[r2SCAN on HSE06 geometries] BN (F4̄3m), C replacing N complexed with a N-site vacancy, charge -1, spin 1/2, about Cs symmetry, nucleus: B with 4 N at 1.55 to 1.57 Å, 4.5 Å from the atom with the most spin: ¹¹B quadrupolar coupling constant C_Q = -0.25 MHz, Voronoi spin population of the atom = 0.005 electrons
[HSE06] 3C-SiC, B replacing Si complexed with a C-on-Si antisite, 3C polytype, charge 0, spin 1/2, about Cs symmetry, nucleus: B with 3 C at 1.64 Å, part of the defect, 2.61 Å from the atom with the most spin: ¹¹B quadrupolar coupling constant C_Q = 4.06 MHz, nuclear quadrupole coupling asymmetry η = 0.01, Voronoi spin population of the atom = 0.029 electrons, p contribution to the site's PAW-sphere spin magnetisation = 0.003 electrons